First-principles data

At the CCSD(T)//ωB97X-D3(BJ) level, the gas-phase ion-pair formation e⁻ + MoO2(OEt) → MoO(OEt)⁺ + O⁻ + e⁻ (remark: not checked against measurements; some of this molecule's thresholds have a large triples correction) shows a thermochemical threshold at 0 K of 12.66 eV.
According to r²SCAN-D4//ωB97X-D3(BJ), the O⁻ + H₂S⁺ ion-pair channel of gas-phase S(O)H₂ under electron impact (remark: not checked against measurements) has a thermochemical threshold at 0 K of 11.71 eV.
At the B2GP-PLYP-D3(BJ)//ωB97X-D3(BJ) level, the gas-phase dissociative ionization e⁻ + SnCl2(OiPr) → SnCl(OiPr)⁺ + Cl + 2 e⁻ (remark: not checked against measurements) shows a thermochemical threshold at 0 K of 10.90 eV.
According to B2GP-PLYP-D3(BJ)//ωB97X-D3(BJ), the gas-phase ion-pair formation e⁻ + GaCl(NMe2) → GaCl⁻ + NMe2⁺ + e⁻ (remark: not checked against measurements; a ground state's spin is unsure; the ion is taken intact, though it has a lower isomer) has a thermochemical threshold at 0 K of 9.56 eV.
At the ωB97M-V//ωB97X-D3(BJ) level, the gas-phase dissociative electron attachment e⁻ + Ta(O)Me3 → Ta(O)Me2 + CH3⁻ (remark: not checked against measurements) shows a thermochemical threshold at 0 K of 3.47 eV.
At the PBE0-D3(BJ)//ωB97X-D3(BJ) level, the gas-phase ion-pair formation e⁻ + HfCl2(OtBu) → HfCl(OtBu)⁺ + Cl⁻ + e⁻ (remark: not checked against measurements) shows a thermochemical threshold at 0 K of 8.18 eV.
At the r²SCAN-D4//ωB97X-D3(BJ) level, the gas-phase dissociative ionization e⁻ + MoBr2(CO)2 → MoBr2(CO) + CO⁺ + 2 e⁻ (remark: not checked against measurements) shows a thermochemical threshold at 0 K of 15.98 eV.
At the ωB97M-V//ωB97X-D3(BJ) level, the gas-phase ion-pair formation e⁻ + Si(CH2SiMe3)Cl3 → SiCl3⁻ + CH2SiMe3⁺ (rearranged) + e⁻ (remark: not checked against measurements) shows a thermochemical threshold at 0 K of 7.46 eV.
At the ωB97M-V//ωB97X-D3(BJ) level, the gas-phase dissociative electron attachment e⁻ + Zr(iPr)(OMe)3 → Zr(iPr)(OMe)2⁻ + OCH3 (remark: not checked against measurements) shows a thermochemical threshold at 0 K of 4.77 eV.
At the PBE0-D3(BJ)//ωB97X-D3(BJ) level, the gas-phase dissociative ionization e⁻ + TaCl4(OiPr) → TaCl3(OiPr)⁺ + Cl + 2 e⁻ (remark: not checked against measurements) shows a thermochemical threshold at 0 K of 10.15 eV.
According to B2GP-PLYP-D3(BJ)//ωB97X-D3(BJ), the I⁻ + SnH⁺ ion-pair channel of gas-phase SnHI under electron impact (remark: not checked against measurements) has a thermochemical threshold at 0 K of 7.10 eV.
According to ωB97M-V//ωB97X-D3(BJ), the gas-phase dissociative electron attachment e⁻ + ScH(vinyl)2 → ScH(vinyl)⁻ + C2H3 (remark: not checked against measurements; spin-contaminated) has a thermochemical threshold at 0 K of 3.03 eV.
At the B2GP-PLYP-D3(BJ)//ωB97X-D3(BJ) level, the gas-phase dissociative electron attachment e⁻ + BCl(NMe2) → BCl + NMe2⁻ (remark: not checked against measurements) shows a thermochemical threshold at 0 K of 3.33 eV.
According to CCSD(T)//ωB97X-D3(BJ), the F⁻ + CBr₂I⁺ ion-pair channel of gas-phase CFBr₂I under electron impact (remark: not checked against measurements) has a thermochemical threshold at 0 K of 8.67 eV.
According to r²SCAN-D4//ωB97X-D3(BJ), the F⁻ + FeF(CO)₂⁺ ion-pair channel of gas-phase FeF₂(CO)₂ under electron impact (remark: not checked against measurements) has a thermochemical threshold at 0 K of 9.08 eV.
According to r²SCAN-D4//ωB97X-D3(BJ), the gas-phase dissociative ionization e⁻ + Ir(EtCp)2 → Ir(EtCp) + EtCp⁺ + 2 e⁻ (remark: not checked against measurements; a ground state's spin is unsure) has a thermochemical threshold at 0 K of 12.17 eV.
At the CCSD(T)//ωB97X-D3(BJ) level, the gas-phase ion-pair formation e⁻ + SnHEt → SnEt⁺ + H⁻ + e⁻ (remark: not checked against measurements) shows a thermochemical threshold at 0 K of 8.60 eV.
At the B2GP-PLYP-D3(BJ)//ωB97X-D3(BJ) level, the H⁻ + GeH₂(OH)⁺ ion-pair channel of gas-phase GeH₃(OH) under electron impact (remark: not checked against measurements) shows a thermochemical threshold at 0 K of 10.41 eV.
At the B2GP-PLYP-D3(BJ)//ωB97X-D3(BJ) level, the gas-phase dissociative ionization e⁻ + CF3CHF → C2HF3 + F⁺ + 2 e⁻ (parent molecule: 1,2,2,2-tetrafluoroethyl radical) (remark: not checked against measurements) shows a thermochemical threshold at 0 K of 20.23 eV.
According to ωB97M-V//ωB97X-D3(BJ), the fragmentation of an isolated W(CO)₅(PH₃) molecule into W(CO)₄(PH₃)⁻ and CO upon electron attachment (remark: not checked against measurements) has a thermochemical threshold at 0 K of 0.22 eV.
At the CCSD(T)//ωB97X-D3(BJ) level, the gas-phase dissociative electron attachment e⁻ + nPrNH2 → CH3CH2CHNH2 + H⁻ (parent molecule: propylamine) (remark: not checked against measurements) shows a thermochemical threshold at 0 K of 3.18 eV.
According to CCSD(T)//ωB97X-D3(BJ), the gas-phase dissociative ionization e⁻ + CH2C≡CH → CHCCH + H⁺ + 2 e⁻ (parent molecule: propargyl radical) (remark: not checked against measurements) has a thermochemical threshold at 0 K of 17.75 eV.
At the PBE0-D3(BJ)//ωB97X-D3(BJ) level, the gas-phase dissociative ionization e⁻ + SO2Br → SO2⁺ + Br + 2 e⁻ (remark: not checked against measurements) shows a thermochemical threshold at 0 K of 12.53 eV.
According to CCSD(T)//ωB97X-D3(BJ), the reaction VH₄(g) + e⁻ → VH₃⁺(g, rearranged) + H⁻(g) + e⁻ (remark: not checked against measurements) has a thermochemical threshold at 0 K of 7.99 eV.